Simulation summary

DFT (r2SCAN) predicts that Ba2LaRu3O12 (space group C2/m) has a formation enthalpy of -1.91 eV per atom.